| Compound | Space group | Functional | Result |
|---|---|---|---|
| monoclinic ordered Cd₀.₈Hg₀.₂S₀.₈Se₀.₂ | Cm | DFT-r2SCAN | formation energy -0.7 eV/atom |
| rhombohedral Ca₃LaY₃Te₈ | R3̄m | DFT-HSE06 | density of states within about 0.4 eV of the Fermi level 0.290 states/eV per atom |